r2SCAN+rVV10 predicts that layered hexagonal phase of BeO with a magnesium cation fraction of 4.17%, constrained to stay flat (fully relaxed Be₄₆Mg₂O₄₈ supercell, one special quasi-random structure) (remark: not checked against measurements) has an energy referenced to the wurtzite polymorph of 285.3 meV per formula unit. r2SCAN+rVV10 gives layered hexagonal (held flat) ZnO with Li on 8.33% of the cation sites and B on 8.33% of the cation sites (stress-free, one quasi-random Zn40Li4B4O48 cell) (remark: not checked against measurements) an energy referenced to the wurtzite polymorph of 157.7 meV per formula unit.